Calculated properties

Q: What does r2SCAN give for Co at the Σ5 (210)[001] symmetric tilt grain boundary in fcc Cu (substituting for Cu, 1.17 solute atoms per nm²) (remark: the solute's site lies off the boundary plane)?
A: The closest Co-Cu approach is 2.46 Å, the Bader charge of the Co solute is 0.24 e, the grain boundary expansion relative to the clean boundary, measured along the boundary normal is 0.00 Å and the cobalt solute magnetic moment is 1.89 μ_B.